* rhombohedral PAt3 in R-3, +1.5% biaxial strain in the (0001) plane: rev-vdW-DF2 (remark: doubtful) average electron effective mass 0.31 mₑ
* trigonal Mg3HgZn4Te8 in P3m1: HSE06 average electron effective mass 0.13 mₑ